Simulation summary

| formula | symmetry | system | method | remark | result |
|---|---|---|---|---|---|
| diamond cubic Si | - | C–Te complex (C_{Si}–Te_{Si}), spin-polarized, total moment 1 μB at charge state +1 and 0 μB at charge state 0 | r2SCAN | - | mass-weighted displacement ΔQ between the charge states (+1/0) 0.80 amu^½ Å; largest displacement of an atom between the charge states (+1/0) 0.08 Å |
| 3C-SiC | F-43m | B on Si's site, net spin 1 μB at charge 0 and 0 μB at charge -1 | HISS | - | mass-weighted displacement ΔQ between the charge states (0/-1) 2.07 amu^½ Å; largest displacement of an atom between the charge states (0/-1) 0.41 Å |
| interstitially incorporated H close to where an amorphous HfO2 film meets a single layer of WSe2 | - | 0.3 Å into monolayer WSe2 from interface 2, bonded to 1 O in charge state +1 and to 1 Se in charge state -1 | HSE06+D3(BJ) | one site in one model; one charge is only metastable; includes a wider rearrangement of the stack; the defect moves or rebonds away from this site; its depth differs with its charge; this method missed its lab check; includes rebonding | mass-weighted displacement ΔQ between the charge states (+1/-1) 9.3 amu^½ Å |
| monoclinic Ga2O3 | - | N–vacancy complex (N_{O}–V_{Ga}), Ga site: 4-fold O coordination, mean distance 1.84 Å, O site: 3-fold Ga coordination, mean distance 1.87 Å, net moment 2 μB (q = 0) and 1 μB (q = -1) | HSE06 | one charge is never the lowest (negative U) | mass-weighted displacement ΔQ between the charge states (0/-1) 4.28 amu^½ Å; largest displacement of an atom between the charge states (0/-1) 0.38 Å |
| Al on Si's site near the interface of Si3N4 on the polar faces of Al0.25Ga0.75N | - | 2.6 Å into the amorphous Si3N4 from interface 1, the metal face, (0001), of Al0.25Ga0.75N against Si3N4, at a site bonded to 4 N | HSE06 | one site in one model; involves a charge at which the stack's own anions bond to each other; the defect moves or rebonds away from this site; not converged with the cell's size; this method missed its lab check; includes rebonding | mass-weighted displacement ΔQ between the charge states (+1/-1) 9.7 amu^½ Å |
| β-Si3N4 | P63/m, no. 176 | P–vacancy complex (P_{Si}–V_{N}), N site, CN = 3 (Si), d_avg = 1.74 Å, M = 0 μB (q = -2), 1 μB (q = -3) | HISS | it has rearranged away from the named sites | mass-weighted displacement ΔQ between the charge states (-2/-3) 4.34 amu^½ Å; largest displacement of an atom between the charge states (-2/-3) 0.56 Å |
| HfSiO4 | I41/amd | N on O's site, net spin 0 μB at charge +1 and 1 μB at charge 0 | r2SCAN | one charge is never the lowest (negative U); the same atoms are lower as another defect; the spin is unsure | mass-weighted displacement ΔQ between the charge states (+1/0) 5.78 amu^½ Å; largest displacement of an atom between the charge states (+1/0) 0.86 Å |
| c-BAs | - | Ti replacing B, μ_tot(q = +1) = 0 μB, μ_tot(q = 0) = 1 μB, q = +1 in a metastable atomic configuration | HISS | - | mass-weighted displacement ΔQ between the charge states (+1/0) 0.58 amu^½ Å; largest displacement of an atom between the charge states (+1/0) 0.02 Å |
| InGaZnO4 | P2/m, no. 10 | Li–Li complex (Li_{Zn}–Li_{Zn}), cation-ordered structure, total magnetic moment 1 μB for q = +1 and 0 μB for q = 0 | DD-r²SCAN | - | mass-weighted displacement ΔQ between the charge states (+1/0) 4.31 amu^½ Å; largest displacement of an atom between the charge states (+1/0) 0.30 Å |
| monoclinic HfO2 | P21/c, no. 14 | Si–W complex (Si_{Hf}–W_{Hf}), μ_tot(q = -1) = 1 μB, μ_tot(q = -2) = 2 μB, q = -1 in a metastable atomic configuration | r2SCAN | may be a broken-symmetry spin state | mass-weighted displacement ΔQ between the charge states (-1/-2) 3.67 amu^½ Å; largest displacement of an atom between the charge states (-1/-2) 0.33 Å |
| zinc-blende GaAs | - | Os replacing Ga, spin-polarized, total moment 1 μB at charge state 0 and 2 μB at charge state -1 | HISS | the spin is unsure | mass-weighted displacement ΔQ between the charge states (0/-1) 2.63 amu^½ Å; largest displacement of an atom between the charge states (0/-1) 0.10 Å |
| Si vacancy near the interface of a SiO2 layer on 4H-SiC(1-100) | - | 4H-SiC region, 5.6 Å from interface no. 2, 4 C in the site's first coordination shell | HSE06 | one site in one model; the defect moves or rebonds away from this site; this method missed its lab check; includes rebonding | mass-weighted displacement ΔQ between the charge states (+1/-1) 9.4 amu^½ Å |
| wurtzite GaN | P63mc | S on N's site next to a vacancy of N, net spin 0 μB at charge +2 and 1 μB at charge +1 | r2SCAN | the pair isn't bound at some charges | mass-weighted displacement ΔQ between the charge states (+2/+1) 3.09 amu^½ Å; largest displacement of an atom between the charge states (+2/+1) 0.21 Å |
| α-quartz SiO2 | - | P–P complex (P_{Si}–P_{Si}), spin-polarized, total moment 0 μB at charge state +2 and 1 μB at charge state +1 | r2SCAN | one charge is never the lowest (negative U); the pair isn't bound at some charges | mass-weighted displacement ΔQ between the charge states (+2/+1) 5.38 amu^½ Å; largest displacement of an atom between the charge states (+2/+1) 0.62 Å |
| zinc-blende AlAs | - | vanadium replacing Al, spin-polarized, total moment 2 μB at charge state 0 and 3 μB at charge state -1 | HSE06 | - | mass-weighted displacement ΔQ between the charge states (0/-1) 2.33 amu^½ Å; largest displacement of an atom between the charge states (0/-1) 0.19 Å |
| ordered Hf0.5Zr0.5O2 | Pc, no. 7 | Sc replacing Hf, spin-polarized, total moment 2 μB at charge state +1 and 1 μB at charge state 0 | HISS | the same atoms are lower as another defect | mass-weighted displacement ΔQ between the charge states (+1/0) 2.69 amu^½ Å; largest displacement of an atom between the charge states (+1/0) 0.18 Å |
| cubic Y2O3 | - | F replacing O, μ_tot(q = 0) = 1 μB, μ_tot(q = -1) = 0 μB, q = -1 in a metastable atomic configuration | HSE06 | - | mass-weighted displacement ΔQ between the charge states (0/-1) 2.15 amu^½ Å; largest displacement of an atom between the charge states (0/-1) 0.13 Å |
| rutile SnO2 | P42/mnm | S on O's site, net spin 0 μB at charge +2 and 1 μB at charge +1, in a metastable form at charge +2 | HSE06 | one charge is never the lowest (negative U) | mass-weighted displacement ΔQ between the charge states (+2/+1) 7.17 amu^½ Å; largest displacement of an atom between the charge states (+2/+1) 0.74 Å |
| In_Si defect near the interface between amorphous SiO2 and the amorphous InGaZnO4 beneath it | - | 5.5 Å from interface 1 in a-SiO2, coordinated by 4 O | HSE06 | one site in one model; involves a charge at which the stack's own anions bond to each other; this method missed its lab check; includes rebonding | mass-weighted displacement ΔQ between the charge states (+1/0) 8.3 amu^½ Å |
| zinc-blende InP | F-43m, no. 216 | Nb replacing In, spin-polarized, total moment 0 μB at charge state +2 and 1 μB at charge state +1 | HSE06 | - | mass-weighted displacement ΔQ between the charge states (+2/+1) 1.50 amu^½ Å; largest displacement of an atom between the charge states (+2/+1) 0.05 Å |
| interstitial O near the HfO2/Si(001) interface | - | 0.7 Å into the Si from interface 1, the upper (001) face of Si against HfO2, bonded to 2 Hf + 1 Si at charge 0, bonded to 3 Hf at charge -2 | HSE06 | one site in one model; one charge is only metastable; includes a wider rearrangement of the stack; the defect moves or rebonds away from this site; not converged with the cell's size; its depth differs with its charge; this method missed its lab check; includes rebonding | mass-weighted displacement ΔQ between the charge states (0/-2) 22.4 amu^½ Å |
| zinc-blende GaP | - | Ti replacing Ga, spin-polarized, total moment 0 μB at charge state +1 and 1 μB at charge state 0 | r2SCAN | - | mass-weighted displacement ΔQ between the charge states (+1/0) 1.07 amu^½ Å; largest displacement of an atom between the charge states (+1/0) 0.04 Å |
| wurtzite AlN | - | Hf–vacancy complex (Hf_{Al}–V_{N}), spin-polarized, total moment 1 μB at charge state +1 and 2 μB at charge state 0 | DD-r²SCAN | - | mass-weighted displacement ΔQ between the charge states (+1/0) 1.51 amu^½ Å; largest displacement of an atom between the charge states (+1/0) 0.09 Å |
| C-type Sc2O3 | - | N replacing O, spin-polarized, total moment 1 μB at charge state 0 and 0 μB at charge state -1 | r2SCAN | - | mass-weighted displacement ΔQ between the charge states (0/-1) 1.58 amu^½ Å; largest displacement of an atom between the charge states (0/-1) 0.11 Å |